First-principles data

Calculations on CH2C(C)CH2* + O* -> CH2C(C)CH* + OH* on Ru (10-15) with r²SCAN+rVV10//rev-vdW-DF2 (remark: not checked against measurements) yield a reaction energy (each species adsorbed separately) of 0.99 eV.

Calculations on the reaction Si-O + HF → Si-F + H-O of one molecule with one Si-O bond in porous organosilica glass (SiCOH) with Me/Si = 2/3 (simulation cell: Si27C18O45H54) (at one 1.63 Å bond picked as typical, with the attacked Si bonded to 3 O and 1 C, and the leaving O to 2 Si at an angle of 133° to the bond, before the molecule comes) with r²SCAN+rVV10 (remark: the glass is a bond-switching model) yield a Bader charge of the attacked Si of 3.15 e and a Bader charge of the leaving O of -1.64 e.

Calculations on one H2 molecule in AlN in non-crystalline form (most stable site in a single supercell, center 2.25 Å from the nearest unperturbed host atom, shortest guest–host distance d(H–N) = 2.01 Å) with r²SCAN+rVV10 (remark: not checked against measurements; a learned potential made the glass; for the intact gas, which may also react with the glass) yield a solution energy (from the free gas, negative if bound) of 0.58 eV and a zero-point correction to the solution energy of 0.17 eV.

With r²SCAN+rVV10, we obtain for the coincidence interface of Ru(0001) with two sheets of graphene (graphene strained by -1% and -1% to fit a 13:16 surface-cell match at 13.9° rotation) (remark: not checked against measurements; an idealized interface; a lower structure may exist; its electronic or magnetic state is unsure) a work of cleaving inside the Ru, leaving its interfacial layer attached of 6.76 J/m².

With PBE0-D3(BJ)/SMD//B3LYP-D4, we obtain for the aqueous reaction Si(CH3)3(OSi(OH)3) + NH3 → Si(CH3)3(NH2) + Si(OH)4 (undissociated molecules at 1 mol/L in pure water, no explicit solvent) (remark: checked against only a few measurements) a Gibbs energy of reaction at 25 °C of 55.5 kJ/mol.

With HSE06 on r²SCAN geometries, we obtain for an In atom (neighbours O at 2.11, 2.18, 2.23, 2.23, 2.27 and 2.27 Å; nearest metal In at 3.15 Å; 4.1 Å from the defect) at an O vacancy (charge +1; the missing O was bonded to 2 In, 1 Ga and 1 Zn; nearest metals Ga at 1.8 Å, In at 2.3 Å, In at 2.4 Å, Zn at 2.5 Å and Ga at 3.2 Å) in amorphous mixed oxide of indium, gallium and zinc in the atomic proportions 2:1:3 (remark: not checked against measurements; a learned potential made the glass; it may ionize in a larger cell; this method's Ga and In couplings were 30 to 70% too small in two measured radicals; the isotropic part lacks core polarization; this form is never the stable one in HSE06) an isotropic ¹¹⁵In hyperfine coupling of 179 MHz, a principal ¹¹⁵In hyperfine value (smallest in size) of 178 MHz, a principal ¹¹⁵In hyperfine value (middle in size) of 179 MHz and a principal ¹¹⁵In hyperfine value (largest in size) of 181 MHz.

Calculations on orthorhombic NiSiTi (crystal structure from r2SCAN, cell edges b, a, c in order of increasing length) with PBEsol yield a mean Fermi velocity of 2.23 ×10⁵ m/s.

Calculations on MeOH adsorbed on Si(100)-(2×1), with one Cl on each dimer atom (non-dissociative adsorption, θ = 0.85 nm⁻²) with CCSD(T)-corrected RPA+rSE//r²SCAN+rVV10 (remark: not checked against measurements) yield an adsorption energy (negative if bound) of -0.21 eV.

Calculations on an In atom (neighbours O at 2.06, 2.07, 2.07 and 2.08 Å; nearest metal In at 3.26 Å; 2.54 Å from the defect) at an O vacancy (charge +1; the missing O was bonded to 4 In; nearest metals In at 2.2 Å, In at 2.3 Å, In at 2.5 Å, In at 2.5 Å and Ga at 3.5 Å) in amorphous InGaZnO4 of low density (5.53 g/cm³) with r2SCAN (remark: a learned potential made the glass; this form is never the stable one in HSE06) yield a net s spin on the atom (in its PAW sphere) of 0.002 electrons, a net p spin on the atom (in its PAW sphere) of -0.001 electrons and a net d spin on the atom (in its PAW sphere) of 0.000 electrons.

Calculations on the reaction HfCp(NMe2)3 → Hf(C5H5)(NMe2)2* + NMe2* (HfCp(NMe2)3 = (cyclopentadienyl)tris(dimethylamido)hafnium) at a full inhibitor layer of ethanethiol (bound by EtSH → C2H5S* + ½ H2; 6.1 per nm²), less one molecule per cell, on clean (111) facet of Cu (surface cell area 1.48 nm², p = 10 Pa) with transition-state theory on optB88-vdW//r²SCAN+rVV10 (remark: not checked against measurements; a surface atom is drawn up, over an unknown barrier; from a constrained structure, not a true saddle; the final products' energy is unknown; with estimated vibrations) yield a log10 of the net rate per site in s⁻¹, ignoring competing reactions (150 °C) of -25.3, a log10 of the net rate per site in s⁻¹, ignoring competing reactions (250 °C) of -21.5 and a log10 of the net rate per site in s⁻¹, ignoring competing reactions (350 °C) of -18.9.

Calculations on gaseous ReO2F3⁻ (doublet, anion of: trifluorodioxorhenium) with ωB97X-D3(BJ) yield a Re-O distance (center to ligand) of 1.703 Å, a shortest Re-F distance (center to ligand) of 1.916 Å, a longest Re-F distance (center to ligand) of 1.938 Å, a smallest F-Re-F angle of 85 degrees, a largest F-Re-F angle of 170 degrees and a smallest F-Re-O angle of 92 degrees.

Calculations on the reaction PH3(g) → PH2* + H* (dissociative adsorption; PH2 goes to the Si atom and H to the Ge atom) at two bonded surface atoms (bare Si and bare Ge) on otherwise H-covered Si(110) (1.25 nm² cell) with HSE06-D3(BJ)//r²SCAN+rVV10 with a ωB97M-V cluster correction (remark: not checked against measurements) yield an adsorption energy before reaction (negative if bound) of -1.09 eV and a reaction energy (from the separated reactants to the product) of -2.06 eV.

Calculations on an O atom (bonded to 1 In and 3 Zn; 3.49 Å from the defect) (the higher in shift of 2 such) at an O vacancy holding one H (charge -1; as H on metal; the missing O was bonded to 2 In and 2 Zn; nearest metals Zn at 1.8 Å, In at 2.0 Å, Zn at 2.3 Å, In at 2.7 Å and In at 3.7 Å) in amorphous mixed oxide of indium, gallium and zinc in the atomic proportions 5:1:6 with r2SCAN (remark: not checked against measurements; a learned potential made the glass; it may ionize in a larger cell; metals trap two of the electrons, and in HSE06 such forms are almost never as stable as charge +1; without the cell's charged background, about 0.2 eV higher per unit of positive charge; with the core hole its sign may differ) yield an initial-state O 1s binding-energy shift (relative to its element's mean in the defect-free film) of -0.05 eV and an initial-state O 1s binding-energy shift (relative to the same atom without the defect) of -0.11 eV.

Calculations on the reaction AlCpCl* → AlCl* + (Cp)* on Al-terminated θ-CuAl2(001) with r²SCAN+rVV10//rev-vdW-DF2 (remark: the same calculation in rev-vdW-DF2 missed its lab check; no saddle was found on the path) yield an energy of the proposed path's top above the adsorbed reactant of 0.22 eV.

With rev-vdW-DF2//r²SCAN+rVV10, we obtain for MoOCl4 adsorbed on a full inhibitor layer of 3-hexyne (bound by hexyne → C6H9* + ½ H2; 3.3 per nm²), less one molecule per cell, on clean (110) facet of Mo (1.54 nm² supercell) (remark: not checked against measurements) a molecular adsorption energy (negative if bound) of -4.27 eV.

With PBEsol ΔSCF on r²SCAN+rVV10 geometries, we obtain for a C atom (bonded to H, 2 C and Ru; one of 4 alike) of intact adsorbed tricarbonyl(1,3-cyclohexadiene)ruthenium on (-111)-oriented monoclinic HfO2 after surface hydroxylation (2.3 × 10¹⁴ terminal and 2.3 × 10¹⁴ bridging OH groups/cm²) (coverage 0.76 × 10¹⁴ cm⁻²) (remark: its lab check passed, but had no case like this) a core-level C 1s binding energy (from the vacuum level of the adsorbate-free surface, calibrated to one measured line) of 290.05 eV.

Calculations on interstitial oxygen in α-Al2O3 [R-3c] (q = -2, point group C2) with HSE06 at r²SCAN's lattice yield a mean distance from O to 3 Al neighbours (for the defect's O, 80-site cell, one k-point) of 1.874 Å.

Calculations on gaseous GeH2Me2⁺ (doublet, cation of: dimethylgermane) with ωB97X-D3(BJ) yield a zero-point energy of 2.340 eV.

Calculations on a freestanding 0.37 nm (10-10) film of NbSi2 [P6_222] (5-layer slab, Si-terminated on both sides, outermost Si–Si interlayer spacing 0.66 Å before relaxation, transport along [0001] at 300 K) with RPBE on rescaled r²SCAN geometries (remark: not checked against measurements; very sensitive to the Fermi level) yield a ballistic conductance per width (Fermi level shifted by -0.2 eV) of 2.06 G₀/nm, a ballistic conductance per width (Fermi level shifted by -0.1 eV) of 1.72 G₀/nm, a ballistic conductance per width (Fermi level shifted by +0.1 eV) of 2.40 G₀/nm and a ballistic conductance per width (Fermi level shifted by +0.2 eV) of 2.94 G₀/nm.

With r²SCAN+rVV10, we obtain for one Fe atom on free-standing monolayer 1H-MoS2 with one S vacancy in the upper face (remark: not checked against measurements; assumes that the spin changes freely) a barrier to pass through the sheet from where it lands (from above) of 3.48 eV and a barrier to pass through the sheet from where it lands (from below) of 2.07 eV.

With r²SCAN+rVV10, we obtain for the band of the antisymmetric Si-O stretch of O bonded to two Si (mixed with the antisymmetric N-C stretch of CH3 bonded to N; rock of CH3 bonded to N; one mode per cell) at the reacting site after the step O-H* + SiMe2(NMe2)2 → O-SiMe(NMe2)2* + CH4 on amorphous SiO2 slab bearing 4.1 OH per square nanometer of surface (cell area 1.5 nm²) (remark: such values missed their lab check in r2SCAN+rVV10; one small patch, and a learned potential made the glass; the product may have lower forms) a harmonic wavenumber of 1143 cm-1.

Calculations on *Al(CH3O)I → *AlI + *CH3O on the Al-terminated (110) facet of Al3Ta with optB88-vdW//rev-vdW-DF2 (remark: the same calculation in rev-vdW-DF2 missed its lab check; the saddle has no imaginary mode on a rigid slab) yield an activation barrier from the adsorbed reactant of 0.72 eV.

With r2SCAN, we obtain for an O atom (bonded to 1 In and 2 Ga; 3.35 Å from the defect) at an O vacancy holding one H (charge -1; as H on metal; the missing O was bonded to 2 In and 1 Ga; nearest metals In at 1.4 Å, In at 1.8 Å, Ga at 2.3 Å, Zn at 3.4 Å and Zn at 3.4 Å) in amorphous mixed oxide of indium, gallium and zinc in the atomic proportions 1:3:2 (remark: such values missed their lab check; a learned potential made the glass; metals trap two of the electrons, and in HSE06 such forms are almost never as stable as charge +1) a quadrupole coupling C_Q of ¹⁷O of 5.38 MHz and a field-gradient asymmetry η of 0.41.

Calculations on substitutional nitrogen on the chlorine sublattice of an unsupported β-ZrNCl monolayer with r²SCAN+rVV10 with spin–orbit coupling (remark: such values missed their lab check) yield a transition level above valence band (+2/+1) of -0.23 eV, a transition level below conduction band (+2/+1) of 2.42 eV, a transition level relative to the vacuum level (+2/+1) of -7.17 eV, a transition level above valence band (+1/0) of 0.93 eV, a transition level below conduction band (+1/0) of 1.26 eV and a transition level relative to the vacuum level (+1/0) of -6.02 eV.